Computed values

## YFeCoSi2 (I-4m2)
r2SCAN meta-GGA results
site moments (Fe): 0.80 μB
site moments (Co): -0.53 μB